clean TiN(100) surface, Cl atom (bonded to Ti of the surface; one of 2 alike) of reacted GaCl3 (split into ClGa (on Ti) and 2 × Cl (on Ti)), surface coverage 0.86 nm⁻²
functional: r2SCAN+rVV10
remark: other products may be lower
r(Cl_ads–Ti_surf): 2.44 Å
z coordinate relative to the highest non-hydrogen atom of the slab without adsorbate: 2.4 Å